Simulation summary

strained cells' levels (r2SCAN, without spin-orbit coupling) gives Sr4Cu2O7 in No. 14 an electrons' deformation potential of 0.6 eV.
strained cells' levels (r2SCAN, without spin-orbit coupling) gives Li2SrZr2N4 in R-3m (temperature: 300, bands: hse06, carriers: electrons, doping: 19) an electrons' deformation potential of 4.0 eV.
strained cells' levels (r2SCAN, without spin-orbit coupling) predicts that V2O5 in No. 9 (temperature: 900, bands: hse06, carriers: electrons, doping: 19) has an electrons' deformation potential of 0.4 eV.
strained cells' levels (r2SCAN, without spin-orbit coupling) gives HgZnAs4 in P41 (temperature: 600, bands: hse06, carriers: electrons, doping: 19) an electrons' deformation potential of 4.3 eV.
strained cells' levels (r2SCAN, without spin-orbit coupling) gives Mg4GeO6 in No. 166 (temperature: 300, bands: hse06, carriers: electrons, doping: 19) an electrons' deformation potential of 4.9 eV.
strained cells' levels (r2SCAN, without spin-orbit coupling) gives Ga4SnSb2Se in No. 121 an electrons' deformation potential of 6.5 eV.
strained cells' levels (r2SCAN, without spin-orbit coupling) gives Y2Mo4O15 in No. 14 an electrons' deformation potential of 0.8 eV.
r2SCAN predicts that CaSnN2 in No. 166 (temperature: 300, carriers: electrons, doping: 19) has an electrons' deformation potential of 6.4 eV and an electronic permittivity, as AMSET was given it of 6.6.